Simulation summary

With r2SCAN, we obtain for a neutral Sn vacancy (site 1 of 3) in titanium tin niobium sulfide (TiSn3NbS10) (space group #156) (45-site supercell, all Δμ = 0 relative to the elemental phases) (remark: doubtful: it includes the strain energy of another functional's geometry) a defect formation enthalpy ΔHf of 6.4 eV. With PBEsol, we obtain for a neutral Mg vacancy in MgZrPd intermetallic (space group #157) (periodic cell with 27 atoms) a N(E) within ~0.4 eV of EF of 0.787 states/eV per atom. With r2SCAN, we obtain for the (110) surface plane of strontium osmium hydride (Sr2OsH6) (space group #225) (film 8.0 angstroms in thickness) a surface energy of 0.8 J/m^2. Calculations on a (101) film of Mg3Zr4 intermetallic (approximately 9 Å thick, {771} in cubic notation, with indium replacing the outermost magnesium) with PBEsol yield an E_vac − EF of 3.6 eV. Calculations on Ge2 Pb4 Se5 Te1 (space group #12) with r2SCAN yield a conduction-band effective mass of 0.14 m0. With r²SCAN+rVV10, we obtain for a neutral Zr-on-Ni antisite (site 2 of 4) in ZrNi8Zn3 intermetallic (space group #156) (periodic cell with 36 atoms) a N(E) within ~0.4 eV of EF of 0.822 states/eV per atom. With r2SCAN, we obtain for the (100) surface of Au6AgIn3 (space group P21/m) (8.2 Å film) a mean distance to the closest neighbouring atom of 2.753 angstrom, a height difference between the highest and lowest nuclei in the film of 7.416 angstrom and a separation of the closest pair of atoms of 2.710 angstrom. Calculations on a neutral La vacancy in BaMgLa2O5 (space group Immm) (45-atom cell) with DD-r²SCANH yield a computed largest energy gap near the Fermi level of 2.054 eV, a total spin magnetic moment of the cell of 3 μ_B and a largest single-site spin moment (m_max) of 0.606 μ_B. Calculations on As1 Hf6 N11 Sc9 (space group #8) with HSE06 yield a N(E) within ~0.4 eV of EF of 0.271 states/eV per atom. Calculations on a neutral O vacancy in Ba2 La4 O2 Sb3 (space group #139) (33-site supercell, all Δμ = 0 relative to the elemental phases) with r2SCAN yield a defect formation enthalpy ΔHf of 6.7 eV. Calculations on a neutral Mo vacancy in strontium molybdenum fluoride (SrMoF6) (space group #225) (periodic cell with 32 atoms) with r2SCAN yield an average nearest-neighbor outward relaxation at the defect site of 0.240 angstrom and a largest displacement of a host atom of 0.240 angstrom. Calculations on a P-on-O substitution in ruthenium(VI) oxide (space group #182) (1 out of 18) with HSE06 (remark: doubtful: it includes the strain energy of another functional's geometry) yield a ΔE_sub of -5.0 eV. Calculations on lanthanum copper silicide (La2Cu3Si) (space group #194) with PBEsol yield a bulk modulus of 91 GPa. Calculations on VSeSN3Cl2 (space group P-1) with PET-OMat-S+D3(BJ) (machine-learned potential) yield a bulk modulus of 17 GPa. With MACE-MPA-0 (machine-learned potential), we obtain for Ca2 N1 Sb1 Zn1 (space group #11) a bulk modulus of 51 GPa. Calculations on a Na-on-Sc substitution in scandium tungsten oxide (Sc6WO12) (space group #148) (16.7% Na doping) with HSE06 yield a computed largest energy gap near the Fermi level of 2.180 eV, a computed E_gap (HOMO-LUMO) of 1.848 eV, a total spin magnetic moment of the cell of 2 μ_B and a largest single-site spin moment (m_max) of 0.649 μ_B. With PBEsol+DMFT, we obtain for Ir substituting for Mn in MnCo2Ge (space group Fm-3m) (12.5% Ir) a largest persistent d-electron local moment in the paramagnet of 3.392 μ_B and a largest instantaneous d-shell magnetic moment of 3.574 μ_B. Calculations on a Sn-on-Ga substitution (next to 4 P) in As2 Ga2 In5 P5 (space group #8) (1 out of 6) with SCAN+rVV10 (remark: doubtful: it includes the strain energy of another functional's geometry) yield a ΔE_sub of 1.0 eV. With HSE06, we obtain for a Re-on-Li substitution in alpha-dilithium oxide (1 out of 32) (remark: doubtful) a computed largest energy gap near the Fermi level of 1.991 eV. As measured, undoped Li2O (Fm-3m) has a band gap of 8.0 eV (single crystal). With HSE06, we obtain for the (100) surface plane of La2PtGa intermetallic (space group #11) (film 11.4 angstroms in thickness) a computed band gap Eg of 0.0 eV. With vdW-DF3-opt2, we obtain for SrNiGe2 (space group P2/m) a N(E) within ~0.4 eV of EF of 0.516 states/eV per atom. With LDA+SOC, we obtain for lithium uranium nitride (Li2UN2) (space group #164) a N(E) within ~0.2 eV of EF of 0.988 states/eV per atom, a largest single-site spin moment (m_max) of 0.788 μ_B and a maximum on-site orbital magnetic moment (absolute value) of 1.172 μ_B. Calculations on Y3Pd2Zn intermetallic (space group #164) with PET-MAD-S 1.6 (machine-learned potential) yield a bulk modulus of 75 GPa. Calculations on Au1 F12 Sb2 (space group #2) with TM (remark: doubtful: the average over energy may be far from the value at the Fermi level itself, and can even change the other way) yield a N(E) within ~0.4 eV of EF of 0.183 states/eV per atom. With r2SCAN, we obtain for CoPt2Ni intermetallic (space group #25) a magnetic moment of 0.9 Bohr magnetons per atom. With r2SCAN, we obtain for a Zn-on-Co substitution in Co2FeAl intermetallic (space group #225) (1 out of 16) an a-axis length of 5.698 angstrom, a doped-site bond distance d_avg, averaged over the 8 nearest neighbours of 2.539 angstrom and a relative change in volume per atom of 2.103 %. With rVV10, we obtain for a sheet of zirconium titanium selenide (ZrTi3Se8) (space group #166) (1-layer) an enthalpy of formation of -1.0 eV atom⁻¹. With PBEsol, we obtain for a neutral Ag vacancy in Pd2AgSn intermetallic (space group #123) (periodic cell with 32 atoms) an average nearest-neighbor outward relaxation at the defect site of -0.048 angstrom and a largest displacement of a host atom of 0.103 angstrom. With mTASK, we obtain for an Ir-on-Ru substitution in FeSi-type ruthenium monosilicide (25% Ir doping) (remark: doubtful: the moment doesn't fit the electron count, so bands are partly filled on this k-mesh) a total spin magnetic moment of the cell of 0.549 μ_B and a largest single-site spin moment (m_max) of 0.167 μ_B. With PET-OMat-S (machine-learned potential), we obtain for an In-on-Ge substitution in Ge1 N4 Si1 Zn2 (space group #82) (1 out of 4) a ΔE_sub of 2.2 eV. Calculations on a neutral Sn vacancy in Ag2SnBiTe4 (space group P2/m) (32-atom cell, from the pure elements) with r2SCAN yield a defect formation enthalpy ΔHf of 1.3 eV. With r²SCAN+rVV10, we obtain for Fe substituting for Zn in CdZn2O3 (space group I-4m2) (1 in 10) (remark: doubtful: the moment doesn't fit the electron count, so bands are partly filled on this k-mesh) a total spin magnetic moment of the cell of 4.889 μ_B and a largest single-site spin moment (m_max) of 3.819 μ_B.